DFT results

rev-vdW-DF2 predicts that SiHCl3 adsorbed on Si-terminated IrSi(011) (axes b < a < c) precovered with 2.5 CH2CHCH2 per nm² (surface cell area 1.57 nm²) has a Cl–Si bond length in the adsorbate of 2.05 Å and a Si–H bond length in the adsorbate of 1.48 Å.
rev-vdW-DF2 gives SiCl4 adsorbed on Si-terminated CoSi2(111) precovered with 9.0 Cl per nm² (1.12 nm² cell) (remark: the surface itself rearranges; may include a further rebuilding of the surface) a Cl–Si bond length in the adsorbate of 2.04 Å.